## ZrSi2 (Cmcm), Cl migration by the interstitial mechanism, at rest Cl takes a site of Si and pushes that atom out
r2SCAN+rVV10 on rescaled r2SCAN geometries results
remark: not checked against measurements; reaching this path from the most stable site may cost more
migration energy for three-dimensional diffusion excluding zero-point energy: 2.50 eV
energy barrier to diffusion in 3D with zero-point vibrational energy from r2SCAN: 2.51 eV

## pristine Ir(111), band of the scissor of CH2 bonded to C and Ir (mixed with the C-C stretch of CH2 bonded to C and Ir; one mode per cell) at the reacting site after the step Pt(MeCp)Me3 → C9H15Pt* + H* (Pt(MeCp)Me3 dissociates at a C-H bond of the ring's methyl), 1.0 nm² surface cell
r2SCAN+rVV10 results
remark: the product may have lower forms
contrib. of named motion to band: 59 %

## 4H-silicon carbide, Si_C–Oᵢ, 4H polytype, charge -1, spin 1/2, on the hexagonal site of C, about Cs symmetry, nucleus: C with 4 Si at 1.86 to 1.89 Å, 3.28 Å from the atom with the most spin
PBEsol on HSE06 geometries results
remark: this charge is never the stable one
isotropic HFCC for ¹³C: 21.9 MHz
axial component b of the carbon-13 hyperfine tensor (A∥ = a + 2b): 4.10 MHz
net unpaired spin inside the atomic Voronoi polyhedron: 0.043 electrons

## O-vacancy defect close to the Al₂O₃ (amorphous)/ZnO(112̄0) heterointerface, a-Al₂O₃ side, 5.3 Å from interface 2, site with 3 Al nearest neighbors
HSE06 hybrid DFT results
remark: one site in one model; a metastable level; this method missed its lab check; includes rebonding
vertical trap level above E_V of ZnO, charge state 0 → +1: 0.69 eV
E_relax after vertical transition (0 → +1): 1.81 eV
mass-weighted distortion ΔQ (+1/0): 6.0 amu^½ Å

## gaseous SnF4(SMe2), name: (dimethyl sulfide)tetrafluorotin
binary-encounter-Bethe (BEB) theory on Hartree-Fock orbitals with an ωB97M-V threshold results
remark: this method missed its lab check
peak total electron-impact ionisation cross-section: 14.2 Å²

## diamond-cubic Ge (Fd-3m), As on Ge's site next to B on Ge's site, at the measured lattice, charge 0, C3v symmetry, local vibrational mode: the highest of 2, 2-fold degenerate
RPBE results
harmonic vibrational frequency (64-site supercell, single k-point): 558 cm-1

## interstitial C in the subsurface of Al-terminated Al₃Ta(110), 1.4 C atoms/nm², lowest-energy site within 2.15 Å below the surface
rev-vdW-DF2 results
C vibrational frequency (lowest of three modes, frozen lattice): 453 cm-1
C vib. freq. (fixed host, 2nd highest of 3 modes): 553 cm-1
C vib. freq. (fixed host, max. of 3 modes): 760 cm-1

## the product complex of the gas-phase protolysis Cu(P(CH3)3)Cp + N2H4 → Cu(P(CH3)3)(NH2NH) + CpH, singlet
PBE0-D3(BJ)//ωB97X-D3(BJ) results
remark: not checked against measurements
ΔH_298 with respect to the isolated reactants: 63.6 kJ mol⁻¹

## reaction Si₂Cl₆* → SiCl₂SiCl₃* + Cl* on Ni-terminated δ-Ni₂Si(100) (axes b < a < c) precovered with 1.9 CH₂CHCH₂ per nm², supercell area of 1.05 nm²
harmonic transition-state theory on RPBE//rev-vdW-DF2 results
remark: any barrier to entering the layer is left out; the saddle is mainly another motion than the bond's breaking; may be too fast, as any rise to the separated fragments isn't counted
log10(reaction probability per collision from the gas) at 300 °C, site blocking by the layer ignored: -17.9

## the aqueous oxidation of the Ge-Ge bond of GeH(GeH3)2-GeH3 (a cluster model of germanium) by H2O2 with NH3, 3 further explicit waters, etchant at 1 mol/L, its parts already together, one-step oxidation
ωB97M-V/C-PCM//B3LYP-D4 results
remark: this method missed its lab check
Gibbs free energy of the reactant complex relative to the separated reactants at 25 °C: 38.8 kJ mol⁻¹
ΔG_TS relative to separated reactants, 2 Ge-O bond formations, Ge-Ge scission and O-O scission, 25 °C: 145.1 kJ mol⁻¹
Gibbs free energy of the product complex relative to the separated reactants at 25 °C: -293.3 kJ mol⁻¹

## amorphous In-Ga-Zn oxide (In:Ga:Zn = 3:2:1), Ga atom (bonded to 4 O; 3.85 Å from the defect) at interstitial H (charge -1; as H on metal; nearest metals In at 1.8 Å, In at 1.9 Å, In at 2.7 Å, In at 3.0 Å and Zn at 3.2 Å)
HSE06 on r2SCAN geometries results
remark: such values missed their lab check; a learned potential made the glass; usually not the lowest form at this charge
⁷¹Ga quadrupole coupling constant (C_Q): 13.0 MHz

## Sn substituted at the Ru position in non-crystalline Ru₅₀Zr₅₀, averaged over the different sites
r2SCAN meta-GGA results
remark: a learned potential made the glass
atoms-in-molecules (AIM) charge on Sn: -0.72 e
V_Bader(Sn): 23.2 Å³
on-site magnetic moment of Sn: 0 Bohr magnetons
distance from Sn to its nearest neighbor: 2.71 Å

## substitutional F at the O site in a-InGaZnO with In:Ga:Zn = 3:1:2, mean value over the sites
HSE06 (relaxed in HSE06) + transition-state theory with r2SCAN prefactors results
remark: a learned potential made the glass; not checked against measurements; a lower hop is often missed; one hop doesn't show how mobile it is
log₁₀ of the minimum-barrier F site-to-site hop rate (per s), charge +1, at 100 °C: -3.6
log₁₀ of the minimum-barrier F site-to-site hop rate (per s), charge +1, at 250 °C: 1.0
log₁₀ of the minimum-barrier F site-to-site hop rate (per s), charge +1, at 400 °C: 3.5

## aqueous-phase hydrolysis of the Si-Ge linkage by water in the Si(OH)₃-Ge(GeH₃)₃ cluster representing SiGe, neat H₂O, 3 added explicit H₂O, associative route other than the lowest-lying one located
LC-ωPBE-D3(BJ)/SMD//B3LYP-D4 results
remark: this method missed its lab check; ωB97M-V's barriers for Ge and SiGe are far above those from measured etch rates
overall free-energy barrier ΔG‡ (25 °C, largest climb from the reactants or any earlier minimum): 85.2 kJ mol⁻¹

## α-cristobalite SiO₂(101) with 4.9 Q³ silanols/nm², C atom (in a molecule with no bond to the surface; bonded to 3 H and O; one of 3 alike) of intact adsorbed B(OMe)3, surface coverage 0.61 nm⁻²
r2SCAN+rVV10 results
d(C–H): 1.09 Å
d(C–O): 1.44 Å
height h above the top non-H atom of the adsorbate-free slab: 1.2 Å

## ZrN (Fm-3m), Ge migration by the vacancy mechanism, on N's site, paired with a vacancy of N, rich limits set by the pure elements or spontaneous vacancies, ignoring other compounds
optB86b-vdW on r2SCAN geometries results
remark: the same calculation in r2SCAN missed its lab check; diffusion in real samples may be far faster
activation energy of diffusion with equilibrium vacancies, Zr-rich: 3.27 eV
activation energy of diffusion with equilibrium vacancies, N-rich: 6.08 eV

## thermal ALD of Co on Co(0001) from Co(iPr-amd)2, then HCOOH, doses: 10 Pa for 2 s then 100 Pa for 10 s, with 5 s purges, iPr-amd: N,N'-diisopropylacetamidinate
a mean-field microkinetic model on rev-vdW-DF2 (worse than guessing on published processes) results
remark: this model missed its lab check; may miss an oxide, with no Hubbard U; the precursor already loosens a ligand as it lands; the model has no sink for the precursor's carbon, so any that stays limits growth; saturation is unsure, as dense layers rebuild the surface; self-limited growth
net number of Co atoms deposited per unit area per cycle at 400 °C: 1.0 atoms/nm²

## monoclinic hafnium oxide (P2₁/c, monoclinic), N_O–Ta_Hf, charge +1, spin 1/2, on the O site with 3 Hf at a mean 2.08 Å, about C1 symmetry, nucleus: Hf with 6 O at 2.05 to 2.24 Å and 1 N at 2.16 Å, 2.16 Å from the atom with the most spin
PBEsol on HSE06 geometries results
remark: this charge is never the stable one
net unpaired spin inside the atomic Voronoi polyhedron: 0.003 electrons

## amorphous In-Ga-Zn oxide (In:Ga:Zn = 1:1:2), Zn atom (bonded to 4 O; 2.51 Å from the defect) at interstitial H (charge -1; as a hydroxyl; nearest metals Zn at 2.4 Å, Zn at 2.5 Å, Zn at 2.5 Å, Ga at 2.5 Å and Zn at 2.9 Å)
r2SCAN meta-GGA results
remark: such values missed their lab check; a learned potential made the glass; it may ionize in a larger cell; metals trap two of the electrons, and in HSE06 such forms are almost never as stable as charge +1
⁶⁷Zn NMR quadrupolar coupling parameter C_Q: 25.8 MHz
electric field gradient asymmetry parameter: 0.38

## A-lanthanum oxide, N_O–Sr_La, charge +3, spin 1/2, on the O site with 4 La at a mean 2.39 Å, about C1 symmetry, nucleus: La with 7 O at 2.34 to 2.78 Å, 3.78 Å from the atom with the most spin, mean of 2 alike
r2SCAN on HSE06 geometries results
remark: the isotropic part lacks core polarization
¹³⁹La isotropic hyperfine coupling constant: 15.8 MHz
¹³⁹La dipolar hyperfine term A_dip (A∥ = A_iso + 2A_dip): 2.85 MHz

## hafnium (P6₃/mmc, hexagonal), Sc diffusion via vacancies, substitutional on the Hf site, paired with V_Hf
r2SCAN meta-GGA results
μ(Sc) in the lowest-energy state: 0 Bohr magnetons
defect relaxation volume in the ground state: -6.9 Å³
shortest Sc-Hf distance in the lowest-energy state: 3.12 Å

## bare CoSi2(111), ending in a Si-Co-Si trilayer, ordered monolayer of the thiol C10H5F17S (R-SH → RS* + ½ H2, R = 1H,1H,2H,2H-perfluorodecyl)
rev-vdW-DF2 results
remark: this kind of calculation missed its lab check
packing density with the lowest energy per molecule among 2.34, 2.73 and 3.28: 2.73 molecules/nm²

## gaseous Mg(EtCp)(NH2), name: amido(ethylcyclopentadienyl)magnesium
binary-encounter-Bethe (BEB) theory on G0W0 levels//ωB97X-D3(BJ) results
remark: not checked against measurements
electron collisional ionisation rate coefficient in a Maxwellian plasma with kT_e = 2 eV: 1e-15 m³/s
electron collisional ionisation rate coefficient in a Maxwellian plasma with kT_e = 3 eV: 6.8e-15 m³/s
electron collisional ionisation rate coefficient in a Maxwellian plasma with kT_e = 5 eV: 3.8e-14 m³/s
electron collisional ionisation rate coefficient in a Maxwellian plasma with kT_e = 10 eV: 1.8e-13 m³/s

## solution-phase equilibrium [Ru(C₃H₂O₄)₂(H₂O)₂]⁻ ⇄ [Ru(C₃H₂O₄)₂(OH)(H₂O)]²⁻ + H⁺ (solvent: water), ligand, in any protonation state: malonate
r2SCAN-D4/SMD//B3LYP-D4 with 12 explicit outer waters results
remark: the same calculation in ωB97M-V/SMD missed its lab check; the method's mean absolute error on like measurements is 2.6 log units
negative base-10 logarithm of the acid dissociation constant at 25 °C: 6.2

## amorphous In-Ga oxide (In:Ga = 1:2), O atom (bonded to 2 In and 1 Ga; 3.58 Å from the defect) at interstitial H (charge -1; as a hydroxyl; nearest metals Ga at 2.4 Å, Ga at 2.6 Å, In at 2.6 Å, Ga at 2.7 Å and In at 3.0 Å)
r2SCAN meta-GGA results
remark: such values missed their lab check; a learned potential made the glass; metals trap two of the electrons, and in HSE06 such forms are almost never as stable as charge +1
¹⁷O quadrupolar coupling constant C_Q: 2.66 MHz
electric field gradient asymmetry parameter: 0.79

## copper (Fm3̄m, cubic), ordered alloy with chromium at a site fraction x = 1/16 on the copper sublattice, neutral Cu₁₅Cr cell of space group Im-3m, uniaxial tension along [110], other stress components relaxed
RPBE results
remark: not checked against measurements; earlier instabilities weren't tested
theoretical tensile strength, taken at the first true-stress peak: 4.29 GPa
ε_eng at peak tensile stress: 7.5 %
relative change in ideal tensile strength (ITS) compared with the undoped material: -3.1 %

## the intermediate in the aqueous oxidation of the Si-H bond of Si(SiH3)2(OH)-H (a cluster model of silicon) by H2SO5, 3 further explicit waters, etchant at 1 mol/L, its parts already together, multistep oxidation; at this point: adduct
ωB97M-V/SMD//B3LYP-D4 results
Si-H WBO (bond to leaving group): 0.93
intrinsic atomic orbital (IAO) charge on the Si center: 0.61 e
IAO charge on the leaving H: -0.13 e

## protolytic elimination of HCl from Al(CH₃O)Cl₂ + CH₃OH to form Al(CH₃O)₂Cl in the gas phase
collision-limit rate theory on CCSD(T)//ωB97X-D3(BJ) results
remark: the same calculation in ωB97M-V missed its lab check on rates; no saddle was found, and the real rate may be far lower; the pair may be trapped as a complex
log10 of an upper bound on the high-pressure-limit rate coefficient in cm³ molecule⁻¹ s⁻¹ at 100 °C: -13.3
log10 of an upper bound on the high-pressure-limit rate coefficient in cm³ molecule⁻¹ s⁻¹ at 200 °C: -12.7
log10 of an upper bound on the high-pressure-limit rate coefficient in cm³ molecule⁻¹ s⁻¹ at 300 °C: -12.3
log10 of an upper bound on the high-pressure-limit rate coefficient in cm³ molecule⁻¹ s⁻¹ at 400 °C: -12.1

## Al₂O₃ on (0001) GaN, added O atom (bonded to 3 Ga at 1.91 Å; 1.2 Å into the GaN from the interface at the N face (000-1) of GaN) at an N dangling bond (backed by three Ga) with O in place of the N (charge 0; 1.2 Å into the GaN from the interface at the N face (000-1) of GaN) in a stack
HSE06 hybrid DFT results
remark: one small model of the interface; the glass has partly ordered
IAO atomic charge of oxygen in the electronic ground state: -0.74 e

## a-InGaZnO₄ with OH (reconstructed) + 1.7 HCl nm⁻², recoil ejection of GaCl from the surface, center-of-mass impulse on GaCl along the outward normal, with its Ga atom 1.71 Å below the highest atom and 3 Ga-O bonds to the substrate, cell area 1.16 nm², T = 0 K
RPBE on r2SCAN geometries results
remark: not checked against measurements; a learned potential made the glass
unrelaxed removal energy of neutral GaCl (all atoms fixed): 6.70 eV

## product complex of the gas-phase ligand exchange W((CH3)3CN)2(N(CH3)2)2 + BH3 → WH((CH3)3CN)2(N(CH3)2) + BH2N(CH3)2, in the singlet electronic state
ωB97M-V//ωB97X-D3(BJ) results
remark: not checked against measurements
ΔH_298 with respect to the isolated reactants: -210.9 kJ mol⁻¹

## zinc-blende GaP (F-43m), O on P's site next to Te on P's site, charge +1, spin 1/2, about C1 symmetry, nucleus: O with 3 Ga at 1.95 to 2.02 Å, part of the defect, 2.93 Å from the atom with the most spin
DD-PBE0 on HSE06 geometries results
remark: this charge is never the stable one
isotropic hyperfine parameter a for ¹⁷O: -188 MHz
¹⁷O dipolar hyperfine coupling T (A∥ = a_iso + 2T): -6.31 MHz
oxygen-17 quadrupole coupling constant (QCC): 6.42 MHz
net unpaired spin inside the atomic Voronoi polyhedron: 0.097 electrons